Computed values

formula; case; functional; remark; core-level Ga 2p3/2 binding-energy shift (relative to the substrate's own line) [eV]
amorphous InGaZnO₄ surface at a coverage of 6.9 OH per nm²; "surface Ga atom (bonded to 4 O, and to F of the adsorbate; 1.5 Å below the adsorbate-free surface's top heavy atom) beside reacted F2 (split into F (on Ga and Zn) and F (on Ga)), coverage 0.86 per nm²"; PBEsol ΔSCF on r²SCAN+rVV10 geometries; "its lab check passed, but had no case like this; one small patch, and a learned potential made the glass; the surface is metastable, as it has a lower form; other products may be lower"; 0.85